DFT results

1. HfSiO4 in I41/amd, Si on Hf's site next to a vacancy of O, charge -2, atom: O with 2 Si at 1.63 to 1.89 Å and 1 Hf at 2.23 Å, 1.9 Å from the defect: r2SCAN QTAIM atomic charge of O in the ground state -1.59 e, defect-induced change in the Bader charge on oxygen -0.11 e
2. hydroxylated wurtzite-phase ZnO(10-10) carrying 3.0 terminal and 3.0 bridging OH with 3.0 co-adsorbed H2O per nm², surface O atom (bonded to H and Zn, and to B of the adsorbate; donating an H bond to O; level with the adsorbate-free surface's top heavy atom) beside the adsorbed product of the step O-H* + BCl3 → O-BCl2* + HCl, adsorption density 0.75 nm⁻²: r²SCAN on r²SCAN+rVV10 geometries (remark: the product may have lower forms) atoms-in-molecules (AIM) charge on O in the ground state -1.43 e, Bader charge on O in the core-hole state, including the charge of the hole -0.87 e
3. SiO2(101) (α-cristobalite, single SiOH: 4.9 nm⁻²), surface O atom (bonded to Si, and to Cu of the adsorbate; 0.2 Å below the adsorbate-free surface's top heavy atom) beside the adsorbed product of the step O-H* + Cu(hfac)2 → O-Cu(hfac)* + Hhfac, adsorption density 0.61 nm⁻²: r²SCAN on r²SCAN+rVV10 geometries (remark: the product may have lower forms) atoms-in-molecules (AIM) charge on O in the ground state -1.39 e, Bader charge on O in the core-hole state, including the charge of the hole -0.82 e, ground-state μ_spin(O) 0.12 μ_B, O local magnetic moment (spin part, with core hole) 0.01 μ_B
4. baddeleyite-type HfO2, H–Ba defect pair (H_{i}–Ba_{Hf}), charge -1, atom: O with 1 H at 0.98 Å, 2 Hf at 2.16 to 2.20 Å, 1 O at 2.56 Å and 1 Ba at 2.61 Å, 1.0 Å from the defect: r2SCAN QTAIM atomic charge of O in the ground state -1.34 e, defect-induced change in the Bader charge on oxygen -0.05 e
5. β-Ga2O3 in C2/m, Ca on Ga's site next to Zr on Ga's site, charge 0, on the Ga site with 6 O at 1.94 to 2.07 Å: r2SCAN mean QTAIM charge q(O) of 3 atoms 3.6 Å from the centre of the defect -1.31 e, Bader charge of one Ga atom 4.1 Å from the defect center 2.00 e, Bader charge of one Ga atom 4.2 Å from the defect center 2.00 e, Bader charge of one Ga atom 4.6 Å from the defect center 2.00 e, Bader charge of one Ga atom 4.7 Å from the defect center 2.00 e
6. HfZrO4 in Pc, Al on Hf's site next to Ga on Hf's site, polar orthorhombic phase, Hf and Zr in alternate (001) planes, charge -2, atom: O with 1 Al at 1.86 Å and 2 Zr at 2.01 to 2.16 Å, 1.9 Å from the defect: r2SCAN QTAIM atomic charge of O in the ground state -1.39 e, defect-induced change in the Bader charge on oxygen -0.04 e
7. amorphous Ta2O5 with 4.7 OH per nm², surface O atom (bonded to H and Ta, and to Al of the adsorbate; 0.7 Å below the adsorbate-free surface's top heavy atom; one of 2 alike) beside the adsorbed product of the step O-H* + O-AlMe(OiPr)* → (O)2Al(OiPr)* + CH4 (earlier: AlMe2(OiPr) monomer binds at O-H and loses Me as CH4), coverage 0.79 per nm²: r²SCAN on r²SCAN+rVV10 geometries (remark: one small patch, and a learned potential made the glass; the surface is metastable, as it has a lower form; the product may have lower forms) atoms-in-molecules (AIM) charge on O in the ground state -1.41 e, Bader charge on O in the core-hole state, including the charge of the hole -0.84 e, spread of the O 1s initial-state shifts across like atoms (highest minus lowest) 0.05 eV
8. hydroxylated hexagonal La2O3(0001) surface at a coverage of 10.0 OH nm⁻², surface O atom (bonded to 2 H and 2 La; donating 2 H bonds to O; 0.3 Å above the adsorbate-free surface's top heavy atom) beside reacted acetic acid (split into C2H3O2 (on La) and H (on O)), adsorption density 0.83 nm⁻²: r²SCAN on r²SCAN+rVV10 geometries (remark: one of several forms of this termination; the surface is metastable, as it has a lower form; other products may be lower; a little less sure, as it converged slowly) Bader charge on O in the core-hole state, including the charge of the hole -0.87 e
9. baddeleyite (ZrO2), Ta–La defect pair (Ta_{Zr}–La_{Zr}), net charge 0 e: r2SCAN Bader charge of one O atom 1.3 Å from the defect center -1.26 e, Bader charge of one O atom 1.4 Å from the defect center -1.24 e, Bader charge of one O atom 2.4 Å from the defect center -1.26 e, Bader charge of one O atom 2.6 Å from the defect center -1.35 e, Bader charge of one O atom 2.7 Å from the defect center -1.29 e, Bader charge of one O atom 2.9 Å from the defect center -1.34 e
10. TiN in Fm-3m, No. 225, (100) cleavage with O replacing N atoms at the fracture plane, O sheet, 2.79 per nm² or 1 per 4 primitive cells of the plane, charge-balanced cell, cut between atomic planes 2.12 Å apart, Ti and N outermost on either side, post-cleavage relaxed surface with O: r2SCAN q_Bader(O) -1.44 e, d_min(O-Ti) 2.199 angstrom, vertical position of O with respect to the outermost host atom (positive outward) -0.04 angstrom
11. cuprite Cu2O, vacancy–Mg defect pair (V_{Cu}–Mg_{Cu}), charge 0, atom: O with 3 Cu at 1.86 Å and 1 Mg at 2.00 Å, 1.6 Å from the defect: r2SCAN QTAIM atomic charge of O in the ground state -1.20 e, defect-induced change in the Bader charge on oxygen -0.10 e
12. surface-hydroxylated anatase TiO2(001) (4.7 OH_t/nm²), surface O atom (bonded to Ti; accepting 2 H bonds from O; 0.2 Å below the adsorbate-free surface's top heavy atom) beside reacted 1,3-dimethylimidazol-2-ylidene (turned into C5H9N2 (with H from the slab, with no bond to the surface)), adsorption density 0.78 nm⁻²: r²SCAN on r²SCAN+rVV10 geometries (remark: the real surface's full reconstruction is left out; other products may be lower) atoms-in-molecules (AIM) charge on O in the ground state -1.07 e, Bader charge on O in the core-hole state, including the charge of the hole -0.67 e
13. pristine In0.5Ga0.5As (110) facet, O atom (bonded to Ru, and to As and In of the surface) of intact adsorbed RuO4, adsorption density 0.69 nm⁻²: r²SCAN on r²SCAN+rVV10 geometries (remark: the alloy is an ordered stand-in; a bond of the surface opens) atoms-in-molecules (AIM) charge on O in the ground state -1.00 e
14. Mo(110)/m-HfO2(010)/Mo(110) stack with 5.6 extra O atoms per nm², O atom (bonded to 1 Hf at 1.97 Å and 2 Mo at 2.00 to 2.08 Å; 4.1 Å from the defect's centre; 1.2 Å outside the electrode's outer plane) at Al on Hf's site (3.3 Å into the monoclinic HfO2(010) from the electrode's outer plane) in a stack: r2SCAN (remark: one small model of the interface; atoms move off their sites) oxygen net charge from Bader partitioning of the ground-state density -1.26 e
15. hydroxylated alpha-phase Al2O3 (0001) with 15.3 × 10¹⁴ bridging OH groups per cm², O atom (in a molecule with no bond to the surface; bonded to C; one of 6 alike) of intact adsorbed dicobalt hexacarbonyl tert-butylacetylene, adsorption density 0.73 nm⁻²: r²SCAN on r²SCAN+rVV10 geometries (remark: less sure, as electrons probably drifted into a level that the hole pulls down) Bader charge on O in the core-hole state, including the charge of the hole -0.69 e, gain in QTAIM electron population of the adsorbate due to the core hole (exaggerates the charge transfer) 0.06
16. Ta2C in P-3m1, No. 164, O at an interstitial site (O_{i}), another low-energy site, O with 6 Ta and 2 C neighbors, 2.17 Å from the nearest ideal Ta lattice position: r2SCAN q_Bader(O) -1.39 e, volume of the O atom's Bader basin 8.3 Å³
17. rutile GeO2 in P42/mnm, Sb on Ge's site next to a vacancy of O, charge +1: r2SCAN (remark: the vacancy's electrons may be shared out unevenly) mean QTAIM charge q(O) of 3 atoms 2.9 Å from the centre of the defect -1.28 e, mean QTAIM charge q(O) of 2 atoms 3.3 Å from the centre of the defect -1.27 e, Bader charge of one O atom 3.5 Å from the defect center -1.27 e, Bader charge of one Ge atom 3.8 Å from the defect center 2.59 e, Bader charge of one O atom 4.1 Å from the defect center -1.30 e, Bader charge of one O atom 4.4 Å from the defect center -1.31 e
18. an extra O atom in amorphous W50Si20N30, in one cell, at the highest saddle of the easiest endless path, with nearby atoms Si 1.67, W 2.08, W 2.09, W 2.58 Å away: r2SCAN (remark: a learned potential made the glass) Bader atomic charge q(O) -1.55 e, rough estimate of the partial volume of oxygen 9.2 Å³, maximum host-atom displacement (N atom) 0.26 angstrom
19. CaF2 in Fm-3m, No. 225, O–La defect pair (O_{F}–La_{Ca}), charge 0, atom: O with 1 La at 2.17 Å, 3 Ca at 2.31 Å and 3 F at 2.81 to 2.82 Å, part of the defect: r2SCAN QTAIM atomic charge of O in the ground state -1.39 e
20. metal-insulator-metal stack (amorphous HfO2, TiN(001) electrodes), added O atom (bonded to 6 Ti at 2.17 to 2.21 Å; 4.2 Å into the electrode from the electrode's outer plane) at O on N's site (4.2 Å into the electrode from the electrode's outer plane) in a stack: r2SCAN (remark: one small model of the interface; the stack has a lower, rebuilt form) oxygen net charge from Bader partitioning of the ground-state density -1.46 e
21. β-Si3N4 (0001) surface without adsorbates, O atom (in C12H9Co2O6; bonded to C; one of 3 alike) of reacted dicobalt hexacarbonyl tert-butylacetylene (split into C12H9Co2O6 (on N and Si) and H (on N)), adsorption density 0.67 nm⁻²: r²SCAN on r²SCAN+rVV10 geometries (remark: the surface is metastable, as it has a lower form; other products may be lower; less sure, as electrons probably drifted into a level that the hole pulls down) Bader charge on O in the core-hole state, including the charge of the hole -0.69 e, gain in QTAIM electron population of the adsorbate due to the core hole (exaggerates the charge transfer) 0.25
22. wurtzite BeO in P6_3mc, No. 186, vacancy–B defect pair (V_{Be}–B_{Be}), net charge -1 e: r2SCAN Bader charge of one O atom 1.0 Å from the defect center -1.66 e, Bader charge of one O atom 1.7 Å from the defect center -1.69 e, mean QTAIM charge q(Be) of 4 atoms 2.3 Å from the centre of the defect 1.72 e, mean QTAIM charge q(O) of 2 atoms 2.3 Å from the centre of the defect -1.68 e, mean QTAIM charge q(O) of 2 atoms 2.6 Å from the centre of the defect -1.69 e, Bader charge of one O atom 3.0 Å from the defect center -1.69 e
23. MoP in P-6m2, No. 187, diffusion of interstitial O, at the top of the highest barrier on the 3D diffusion pathway, 1 P and 1 Mo neighboring O: r2SCAN q_Bader(O) -1.42 e, volume of the O atom's Bader basin 8.7 Å³
24. C-type Sc2O3, vacancy–Al defect pair (V_{O}–Al_{Sc}), q = 0, Sc site (6 × O, 2.12 Å): r2SCAN (remark: the vacancy's electrons may be shared out unevenly) mean QTAIM charge q(O) of 2 atoms 2.0 Å from the centre of the defect -1.50 e, mean QTAIM charge q(O) of 2 atoms 2.4 Å from the centre of the defect -1.47 e, Sc QTAIM charge (single atom, 2.5 Å from the defect centre, lower-valued of 2 site types there) 1.56 e, Bader charge of one Sc atom 2.5 Å from the defect center (higher value of the 2 types at that distance) 1.81 e, Bader charge of one Sc atom 2.9 Å from the defect center 1.85 e, Bader charge of one O atom 3.0 Å from the defect center -1.47 e
25. bixbyite-phase Y2O3(111) after hydroxylation, with 3.1 OH/nm² in bridging positions, surface O atom (bonded to H and 3 Y; 0.7 Å below the adsorbate-free surface's top heavy atom) beside reacted acetylacetone (enol) (split into C5H7O2 (on Y) and H (on O)), adsorption density 0.52 nm⁻²: r²SCAN on r²SCAN+rVV10 geometries (remark: other products may be lower) atoms-in-molecules (AIM) charge on O in the ground state -1.41 e, Bader charge on O in the core-hole state, including the charge of the hole -0.90 e
26. pristine InP (110) facet, O atom (bonded to Mo, and to In of the surface; one of 2 alike) of intact adsorbed MoO2Cl2, adsorption density 0.68 nm⁻²: r²SCAN on r²SCAN+rVV10 geometries (remark: less sure, as electrons probably drifted into a level that the hole pulls down) Bader charge on O in the core-hole state, including the charge of the hole -0.64 e, gain in QTAIM electron population of the adsorbate due to the core hole (exaggerates the charge transfer) 0.51
27. OH- and H-passivated Si(100)-2×1 (one of each per dimer, OH lining one side of the row and H the other), O atom (in a molecule with no bond to the surface; bonded to S; accepting an H bond from O; one of 2 alike) of intact adsorbed MeSO3H, adsorption density 0.85 nm⁻²: r²SCAN on r²SCAN+rVV10 geometries (remark: the surface is metastable, as it has a lower form; at best metastable, as a reacted form is lower) atoms-in-molecules (AIM) charge on O in the ground state -1.33 e, Bader charge on O in the core-hole state, including the charge of the hole -0.74 e, gain in QTAIM electron population of the adsorbate due to the core hole (exaggerates the charge transfer) 0.11
28. pristine MgO (100) facet, O atom (in C5HF6O2; bonded to C, and to Mg of the surface; accepting an H bond from O; one of 2 alike) of reacted hexafluoroacetylacetone (enol) (split into C5HF6O2 (on Mg) and H (on O)), adsorption density 0.71 nm⁻²: r²SCAN on r²SCAN+rVV10 geometries (remark: other products may be lower; less sure, as electrons probably drifted into a level that the hole pulls down) Bader charge on O in the core-hole state, including the charge of the hole -0.74 e, gain in QTAIM electron population of the adsorbate due to the core hole (exaggerates the charge transfer) 0.24
29. rhombohedral perovskite LaAlO3, Si–Ca defect pair (Si_{Al}–Ca_{La}), net charge 0 e: r2SCAN Bader charge of one O atom 3.9 Å from the defect center -1.57 e, Bader charge of one O atom 4.1 Å from the defect center -1.56 e, Bader charge of one O atom 4.3 Å from the defect center -1.56 e
30. bixbyite In2O3 in Ia-3, Ga on In's site next to Zn on In's site, charge -1, on the In site with 6 O at 2.18 Å and the In site with 6 O at 2.13 to 2.23 Å: r2SCAN mean QTAIM charge q(O) of 2 atoms 1.4 Å from the centre of the defect -1.29 e, Bader charge of one O atom 2.6 Å from the defect center -1.29 e, Bader charge of one O atom 2.7 Å from the defect center -1.28 e, mean QTAIM charge q(O) of 2 atoms 2.8 Å from the centre of the defect -1.29 e, mean QTAIM charge q(In) of 2 atoms 2.8 Å from the centre of the defect 1.93 e, Bader charge of one O atom 3.1 Å from the defect center -1.28 e
31. added oxygen atom in amorphous Ru70Ta30, in one cell, at the most stable site, with nearby atoms Ta 2.02, Ta 2.07, Ta 2.09, Ru 2.27 Å away: r2SCAN (remark: a most stable site has a host atom moved to another place, and a lower one may have been missed; a learned potential made the glass) Bader atomic charge q(O) -1.23 e, rough estimate of the partial volume of oxygen 6.2 Å³, maximum host-atom displacement (Ru atom) 3.18 angstrom